DFT results

orthorhombic Co3Pd5Ti in Imm2
functional: PBEsol+DMFT
largest long-lived d-shell local moment in the paramagnetic state: 1.822 Bohr magnetons
maximum equal-time d-shell moment: 1.949 Bohr magnetons